Calculated properties

| Formula | Symmetry | Case | Functional | Remark | E_form [eV] |
|---|---|---|---|---|---|
| β-Ge3N4 | - | neutral N_i, 28-atom cell, Ge-rich | MACE-MPA-0 (machine-learned potential) | - | 4.09 |
| trigonal TiMoN2 | P-3m1 | neutral V_Mo, 36-atom cell, from the pure elements | PET-OMat-S (machine-learned potential) | - | 1.30 |
| Si4Ge3C | P-43m | neutral C-on-Si antisite, 64-atom cell, from the pure elements | DFT (PBE) | doubtful: it includes the strain energy of another functional's geometry | 2.07 |
| hexagonal Pd6AlBBi | P-6 | neutral V_Pd (10-fold site), 27-atom cell, from the pure elements | DFT (r2SCAN) | - | 1.36 |
| trigonal Ga2InN3 | P3m1 | neutral V_Ga (site 2 of 2), 24-atom cell, from the pure elements | PET-OMat-S (machine-learned potential) | - | 6.48 |
| hexagonal PbS | P6_3mc | neutral V_S, 36-atom cell, Pb-rich | rev-vdW-DF2 | doubtful | 0.81 |
| orthorhombic ordered Al0.875Ga0.125P0.5As0.5 | Pmm2 | neutral As_P (next to 4 Al), 32-atom cell, from the pure elements | rSCAN | doubtful: it includes the strain energy of another functional's geometry | 0.19 |
| pyrite-type PtP2 | Pa-3 | neutral V_Pt, 24-atom cell, Pt-rich | PW91 | doubtful: it includes the strain energy of another functional's geometry | 5.89 |
| tetragonal MgCr2O4 | I4_1/amd | neutral V_Mg, 28-atom cell, from the pure elements | DFT (PBE) | - | 5.14 |
| trigonal TiNb2Mo2N5 | P3m1 | neutral V_Nb (site 2 of 2), 40-atom cell, from the pure elements | DFT (PBE) | - | 1.63 |
| monoclinic ordered In0.6Ga0.4P0.6As0.4 | Cm | neutral V_As (next to 1 Ga and 3 In), 30-atom cell, from the pure elements | DFT (r2SCAN) | - | 2.44 |
| TaS2 | - | neutral V_Ta in a sheet, 36-atom cell, Ta-rich | DFT (PBEsol) | - | 6.21 |
| GeSiO4 | C2221 | neutral Ge interstitial, 24-atom cell, from the pure elements | DFT (PBEsol) | - | 2.73 |
| alpha-TeO2 | - | neutral H_i, 24-atom cell, O-rich | DFT (r2SCAN) | doubtful: it includes the strain energy of another functional's geometry | 1.40 |
| trigonal Zn3S2Se | P3m1 | neutral V_Se (site 2 of 2), 36-atom cell, from the pure elements | PET-MAD-S 1.6 (machine-learned potential) | - | 3.84 |
| monoclinic ordered Ge0.1Si0.9 | Cm | neutral Cu_i, 30-atom cell, Si-rich | DFT (PBE) | doubtful: it includes the strain energy of another functional's geometry | 1.59 |
| triclinic ordered BiSbSe1.5Te1.5 | P-1 | neutral Bi_Te (3-fold site), 30-atom cell, from the pure elements | r2SCAN+D4 | doubtful: it includes the strain energy of another functional's geometry | 0.64 |
| orthorhombic ordered W0.75Mo0.25S2 | Pmm2 | neutral Li_i, 24-atom cell, from the pure elements | DFT (r2SCAN) | doubtful: it includes the strain energy of another functional's geometry | -0.27 |
| tetragonal Co2NiSi6 | I4/mmm | neutral V_Si (next to 4 Co), 45-atom cell, from the pure elements | DFT (LDA) | doubtful: it includes the strain energy of another functional's geometry | 2.88 |
| trigonal In5AlN6 | P3m1 | neutral Al_In (site 2 of 5), 36-atom cell, from the pure elements | PW91 | doubtful: it includes the strain energy of another functional's geometry | -2.99 |
| Rh2Ni3Al10 | P4/mmm | neutral Al vacancy (next to 6 Al and 4 Ni), 30-atom cell, from the pure elements | DFT (PBEsol) | - | 1.50 |
| hexagonal ordered W0.25Mo0.75N | P-6m2 | neutral V_N (next to 6 Mo), 32-atom cell, from the pure elements | DFT (PBE) | doubtful: it includes the strain energy of another functional's geometry | 1.20 |
| rhombohedral Ti8C5 | R-3m | neutral Ti_i, 26-atom cell, C-rich | DFT (PBEsol) | - | 6.25 |
| monoclinic ordered In0.8Ga0.2P | Cm | neutral In_P (site 1 of 5), 30-atom cell, from the pure elements | PET-OMat-S (machine-learned potential) | - | 2.59 |